{"formula": "RhNi4", "sg": "#139", "xc": "GGA-PBEsol", "net moment [μB/atom]": 0.62}
{"formula": "HfZrTaSi6", "sg": "P2", "case": "neutral Zr vacancy, 36-atom cell, from the pure elements", "xc": "DFT-LDA", "remark": "doubtful: it includes the strain energy of another functional's geometry", "defect formation energy [eV]": 4.81}